First-principles data

- ordered Cd0.5Zn0.5Se (space group Pmn21, #31), Li_Zn center, in the growth that favours it most: r2SCAN+rVV10 with HSE06 band edges formation energy E_f of the defect with charge 0 for a Fermi level at the top of the valence band 0.88 eV, formation energy E_f of the defect with charge -1 for a Fermi level at the top of the valence band 0.95 eV